When a neutral silver vacancy defect (VAg) (14-fold site) in BaAg₆P₂ (space group P4/mmm) (36-atom cell) is calculated with vdW-DF2 (remark: doubtful), the DOS near EF (about ±0.4 eV) is 0.270 states/eV per atom. When a (001)-oriented RbK₂H₂F surface (space group I4/mmm) (8.4 Å film) is calculated with SevenNet-0 (machine-learned potential), the γ_surf is 0.14 J/m².